BiO(PO4) [C2/c]; r²SCAN; lithium storage capacity with a lower cutoff voltage of 1.5 V 419 mAh/g; ΔV/V (Li half-cell, discharged to 1.5 V) 43 %